{"formula": "beta-Si3N4", "sg": "P63/m", "case": "Si on N's site next to interstitial H, charge -1, spin 1/2, on the N site with 3 Si at a mean 1.74 Å, about C1 symmetry, nucleus: Si with 3 N at 1.71 to 1.79 Å and 1 Si at 2.14 Å, 2.14 Å from the atom with the most spin", "xc": "DD-PBE0 on HSE06 geometries", "remark": "this charge is never the stable one", "integrated spin magnetization in the atom's Voronoi volume [electrons]": 0.030}
{"formula": "bare Mo(110)", "case": "MoCl5 adsorbed on a full inhibitor layer of methanethiol (bound by MeSH → CH3S* + ½ H2; 7.8 per nm²), less one molecule per cell,, 1.54 nm² cell", "xc": "optB88-vdW//r2SCAN+rVV10", "remark": "not checked against measurements; the adsorbed precursor is ionized, so this holds only at about one per cell", "non-dissociative adsorption energy (negative if bound) [eV]": -2.31}
{"formula": "gaseous AlCl2(PH3)⁺", "case": "singlet, cation of: dichloro(phosphine)aluminium", "xc": "ωB97X-D3(BJ)", "distance from central Al to ligand Cl [Å]": 2.032, "R_Al–P [Å]": 2.407, "bond angle ∠(Cl–Al–Cl) [deg]": 138, "smallest Cl–Al–P bond angle [deg]": 110, "largest Cl–Al–P bond angle [deg]": 112}
{"formula": "amorphous In-Ga-Zn oxide (In:Ga:Zn = 4:1:1)", "case": "Zn atom (bonded to 4 O; 3.46 Å from the defect) at an O vacancy (charge 0; the missing O was bonded to 1 In, 1 Ga and 2 Zn; nearest metals Ga at 1.6 Å, In at 1.7 Å, Zn at 2.4 Å, Zn at 2.5 Å and Zn at 3.5 Å)", "xc": "LAK on r2SCAN geometries", "remark": "such values missed their lab check; a learned potential made the glass", "⁶⁷Zn quadrupolar coupling constant C_Q [MHz]": -29.0}
{"formula": "rearranged form of bare monoclinic HfO2(001), after adsorbing 2.8 HF per nm²", "case": "removal of one surface atom as H2O(g), 1.05 nm² cell", "xc": "RPBE//r2SCAN+rVV10", "remark": "not checked against measurements; a rebuilt layer, which a real surface needn't reach; an upper bound", "removal energy of the most easily removed site found, with surface species providing any ligands [eV]": 1.16}
{"formula": "Si", "case": "Cu at a substitutional site, charge 0, spin 1/2, about Cs symmetry, nucleus: Si with 4 Si at 2.34 to 2.36 Å, 2.34 Å from the atom with the most spin, mean of 2 alike", "xc": "HSE06 hybrid DFT", "remark": "not the lowest state that a search found; not HSE06's ground state; may be spin-contaminated; sensitive to the k-mesh; the isotropic part lacks core polarization", "isotropic part of the ²⁹Si hyperfine tensor [MHz]": -8.59, "²⁹Si dipolar hyperfine coupling T (A∥ = a_iso + 2T) [MHz]": -4.51}
{"formula": "SiC", "sg": "P63mc", "case": "polytype 4H, unconfined compression, loading axis [0001]", "xc": "RPBE", "remark": "past the first instability in r2SCAN", "true compressive stress at 24% compression [GPa]": 85.8, "true compressive stress at 26% compression [GPa]": 86.7, "true compressive stress at 28% compression [GPa]": 87.4, "true compressive stress at 30% compression [GPa]": 88.1}
{"formula": "gas-phase dissociative electron attachment e⁻ + SeCl(NHMe) → Se(NHMe)⁻ + Cl", "xc": "B2GP-PLYP-D3(BJ)//ωB97X-D3(BJ)", "remark": "not checked against measurements", "thermodynamic threshold energy at 0 K [eV]": 1.19}
{"formula": "the aqueous cleavage of the Al-O bond of Al(OH)2(H2O)-OSi(OH)3 (a cluster model of a silicate of Al) by HO2⁻ (keeping its O-O bond)", "case": "3 further explicit waters, etchant at 1 mol/L, a path on which the metal first binds the new group", "xc": "ωB97M-V/SMD//B3LYP-D4", "remark": "this method missed its lab check; includes the metal's uptake of water; the metal may hold too few waters; forms with a further bridge, which can be much lower, were left out", "electronic energy of the product complex relative to the isolated reactants [kJ/mol]": -114.2}
{"formula": "the reaction cyclo[CCH(O)CHCHCHCH]* → CHCHCHCHCCHO* on Ir(211)", "xc": "optB88-vdW//rev-vdW-DF2", "remark": "the same calculation in rev-vdW-DF2 missed its lab check", "forward activation barrier from the adsorbed reactant [eV]": 0.50}
{"formula": "Co at the coincidence interface of Cu(111) with Ti-terminated TiN(111)", "case": "substituting for Cu 1.1 Å from the interface plane, one solute atom per 0.66 nm², matched at 4:3 surface cells, rotated by 30°, TiN strained by -2.4% and -2.4%", "xc": "r2SCAN meta-GGA", "remark": "not checked against measurements; an idealized interface, with no sites tried inside the TiN", "solute segregation energy, referenced to a substitutional site in bulk Cu (negative values favour segregation) [eV]": -0.20}
{"formula": "monoclinic (P21/c) Hf0.5Zr0.5O2 with La on 3.12% of the cation sites and Ta on 3.12% of the cation sites", "case": "stress-free, one quasi-random Hf15Zr15LaTaO64 cell", "xc": "HSE06 hybrid DFT", "remark": "not checked against measurements", "computed energy gap (counting any defect levels) [eV]": 5.22}
{"formula": "gaseous CoMe(CO)4", "case": "name: tetracarbonyl(methyl)cobalt", "xc": "ωB97M-V without VV10//ωB97X-D3(BJ)", "remark": "not checked against measurements", "mean static electronic polarizability volume α′ [Å³]": 15.2}
{"formula": "amorphous InGaZnO4 (a-InGaZnO4)", "case": "O atom (of a hydroxyl; neighbours Ga at 1.96 Å (which has 5 O), Zn at 2.12 Å (4 O), In at 2.40 Å (5 O); H at 0.996 Å; 1.0 Å from the defect) at interstitial H (charge +1; as a hydroxyl; nearest metals Ga at 2.5 Å, Zn at 2.6 Å, Zn at 2.7 Å, In at 2.7 Å and Zn at 3.1 Å), 1 eV broadening applied, energy calibrant: measured ZnO peak", "xc": "r2SCAN with a full core hole", "remark": "not checked against measurements; a learned potential made the glass", "cross section at the 1st of 3 maxima in the O K-edge NEXAFS spectrum [Mb]": 1.09, "absolute height of the 2nd of 3 peaks in the oxygen K-edge absorption spectrum [Mb]": 1.21, "O K-edge XANES peak cross-section (peak 3 of 3) [Mb]": 0.44}
{"formula": "a-Ga-Zn-O (cation ratio Ga:Zn = 2:1)", "case": "O atom (neighbours Ga at 1.86 Å (which has 4 O), Ga at 1.88 Å (4 O), Ga at 2.01 Å (4 O); 2.49 Å from the defect) at an O vacancy (charge +1; the missing O was bonded to 3 Ga; nearest metals Ga at 1.8 Å, Ga at 1.9 Å, Ga at 2.7 Å, Ga at 3.4 Å and Zn at 3.4 Å)", "xc": "LAK on r2SCAN geometries", "remark": "not checked against measurements; a learned potential made the glass; this form is never the stable one in HSE06", "¹⁷O a_iso [MHz]": -67.6, "smallest-magnitude principal value of the ¹⁷O hyperfine tensor [MHz]": -60.8, "¹⁷O hyperfine tensor eigenvalue of second-largest magnitude [MHz]": -61.1, "largest-magnitude principal value of the ¹⁷O hyperfine tensor [MHz]": -80.8}
{"formula": "H-covered Si0.5Ge0.5(001)-2×1, strained to the lattice of Si (−2.0%)", "case": "reaction H* + H* → H2(g) (recombinative desorption) at neighbouring atoms of two dimers in one row (Si-H and Si-H), 2.36 nm² cell", "xc": "HSE06-D3(BJ)//r2SCAN+rVV10", "remark": "not checked against measurements; one random arrangement of the alloy", "E_rxn to fully separated products [eV]": 2.39, "reaction energy to the adsorbed products, before desorption [eV]": 2.32, "energy cost of desorbing the gaseous product from the surface [eV]": 0.07}
{"formula": "cleavage by aqueous HF of the Ge–N bond in a Ge(OH)3-NHGe(OH)3 cluster modeling the oxidized surface of germanium nitride", "case": "associative attack at 1 molar etchant, with 3 more water molecules included explicitly", "xc": "PBE0-D3(BJ)/SMD//B3LYP-D4", "remark": "this method missed its lab check", "Gibbs free energy of the reactant complex relative to the separated reactants at 25 °C [kJ/mol]": 8.8, "Gibbs free energy of the first transition state (Ge-F bond formation and H transfer) relative to the separated reactants at 25 °C [kJ/mol]": 24.6, "G(first intermediate, adduct) − G(separated reactants) at 25 °C [kJ/mol]": 18.5, "TS2 free energy referenced to the free reactants (H-transfer step, T = 25 °C) [kJ/mol]": 18.5, "G(INT2, adduct) − G(separated reactants) at 25 °C [kJ/mol]": -19.6, "Gibbs energy ΔG of the Ge–N bond-breaking transition state TS3 at 25 °C referenced to infinitely separated reactants [kJ/mol]": 1.6}
{"formula": "CoSi", "sg": "P213", "case": "free-standing 0.88 nm thick (100) film, 16 atomic layers, both faces Co/Si-terminated and cut 0.87 Å above the next Co/Si layer", "xc": "r2SCAN meta-GGA", "remark": "this method missed its lab check on elements' work functions; magnetic here, unlike the bulk, perhaps spuriously", "Φ [eV]": 4.62}
{"formula": "PClBr2⁺ → Cl⁺ + PBr2 in the gas phase", "xc": "ωB97M-V//ωB97X-D3(BJ)", "remark": "not checked against measurements", "dissociation energy D_0 [eV]": 6.75}
{"formula": "fluorinated bixbyite Y2O3(111), with 3.1 F per nm²", "case": "reaction Y(CH3)* + F* + CH4(g) → Y(CH3)2* + HF(g) at a top Y atom (originally bonded to 3 O and 3 F), 1.94 nm² cell", "xc": "HSE06-D3(BJ)//r2SCAN+rVV10", "remark": "not checked against measurements; a state may be metastable", "ligand uptake energy (negative = exothermic) [eV]": 2.90}
{"formula": "O-deficient site (V_O) with added N close to the a-Al2O3/a-In3GaZn2O8 interface", "case": "z = 2.6 Å into amorphous In3GaZn2O8, with z = 0 at interface 1", "xc": "HISS", "remark": "one site in one model; includes a wider rearrangement of the stack; the same calculation in HSE06 missed its lab check", "Fermi level above the amorphous In3GaZn2O8 VBM at which charge states +3 and +2 have equal formation energy [eV]": 1.67, "Fermi level above the amorphous In3GaZn2O8 VBM at which charge states +2 and 0 have equal formation energy [eV]": 2.05, "Fermi level above the amorphous In3GaZn2O8 VBM at which charge states +2 and -1 have equal formation energy [eV]": 2.01}
{"formula": "single Cu adatom on Ru(0001) with 0.25 ML Ti substituted into the top layer", "xc": "r2SCAN+rVV10", "remark": "not checked against measurements; the added element's arrangement is assumed", "lowest-barrier direction's hop activation energy [eV]": 0.417}
{"formula": "alpha-quartz SiO2", "sg": "P3221", "case": "pair made of a S atom occupying an O lattice site and a Si-site vacancy, charge +2, atom: S with 3 O at 1.54 to 1.57 Å, part of the defect", "xc": "r2SCAN meta-GGA", "ground-state Bader charge of S [e]": 2.57}
{"formula": "iron–tantalum neutral-atom pair in isolation", "case": "lowest potential curve found, separated-atom asymptote set to zero", "xc": "scalar-relativistic PBE0", "remark": "not checked against measurements; lacks spin-orbit coupling, which matters here", "interatomic potential at 1.6 Å [eV]": 1.524, "interatomic potential at 1.8 Å [eV]": -0.889}
{"formula": "aqueous reaction between the HF2⁻ anion and SiH2(SiH3)-H (a cluster analogue of silicon) that breaks the Si–H bond", "case": "associative attack at 1 molar etchant, with 3 more water molecules included explicitly", "xc": "DLPNO-CCSD(T)/CBS//B3LYP-D4 plus ωB97M-V/SMD solvation", "remark": "this method missed its lab check; the change with temperature is unreliable", "log10 of the Eyring rate constant per bond (s⁻¹) at 80 °C and 1 M etchant": -0.5}
{"formula": "dissociation of adsorbed SiHCl into adsorbed SiCl and H on Ni(111)", "xc": "harmonic transition-state theory on rev-vdW-DF2", "remark": "this method missed its lab check on barriers; the saddle is mainly another motion than the bond's breaking", "log10 of the forward rate coefficient in s⁻¹ at 200 °C": 11.5, "log10 of the forward rate coefficient in s⁻¹ at 300 °C": 11.7, "log10 of the forward rate coefficient in s⁻¹ at 400 °C": 11.8, "log10 of the reverse rate constant in s⁻¹ at 300 °C, per site at unit coverages": 5.9}
{"formula": "gaseous Co(Me-amd)2", "case": "Me-amd: N,N'-dimethylacetamidinate", "xc": "ωB97M(2)//PBE0-D3(BJ)", "remark": "a ground state's spin is unsure", "energy of the doublet relative to the quartet [kJ/mol]": -19.6}
{"formula": "OH-terminated amorphous TiO2 (4.1 OH nm⁻²)", "case": "reaction TiCl4 → TiCl3* + Cl*, at a gas pressure of 10 Pa, in a 1.46 nm² simulation cell", "xc": "transition-state theory on optB88-vdW//r2SCAN+rVV10", "remark": "r2SCAN+rVV10 missed its lab check on sticking probabilities; one patch of a glass that a learned potential made; the adsorbed molecule has a nearly broken bond; with estimated vibrations", "log10[k(250 °C)/s⁻¹] for the adsorbed precursor state reacting": 8.7}
{"formula": "gas-phase electron-impact dissociative ionization e + GaCl(AsH3) → GaCl⁺ + AsH3 + 2e", "xc": "CCSD(T)//ωB97X-D3(BJ)", "remark": "not checked against measurements", "thermodynamic threshold energy at 0 K [eV]": 10.02}
{"formula": "Rh", "sg": "Fm-3m", "case": "freestanding 0.64-nm-diameter nanowire oriented along the [100] direction, temperature 300 K, axial current flow, 9 atoms in the 1D unit cell", "xc": "RPBE on rescaled r2SCAN geometries", "remark": "not checked against measurements; functionals differ widely on its moments", "ballistic conductance [G₀]": 3.65, "ballistic electrical conductance divided by cross-section area [×10¹⁵ S/m²]": 0.847, "area-normalized ballistic conductance relative to bulk": 0.364, "(σ/τ)/(σ/τ)_bulk at equal constant τ": 0.0990, "percentage of ballistic conductance carried by majority-spin electrons [%]": 40}
{"formula": "AlN", "case": "aluminum–nitrogen divacancy, charge +3, spin 3/2, about Cs symmetry, nucleus: Al with 4 N at 1.87 to 1.89 Å, 1.89 Å from the atom with the most spin, mean of 2 alike, the lower in isotropic coupling's size of 2 such", "xc": "r2SCAN on HSE06 geometries", "remark": "a state with opposed spins is lower; the ground state is unsure; the isotropic part lacks core polarization", "isotropic ²⁷Al HFCC [MHz]": -9.62, "b(²⁷Al) = (A∥ − A_iso)/2 [MHz]": 0.26}
{"formula": "gas-phase reaction [Hf(SH)4]2 → 2 Hf(SH)4", "xc": "a collision-limit estimate on r2SCAN-D4//PBE0-D3(BJ)", "remark": "not checked against measurements", "common logarithm of an upper bound on the high-pressure-limit rate constant in s⁻¹ at 200 °C": 7.7, "common logarithm of an upper bound on the high-pressure-limit rate constant in s⁻¹ at 300 °C": 9.9, "common logarithm of an upper bound on the high-pressure-limit rate constant in s⁻¹ at 400 °C": 11.5}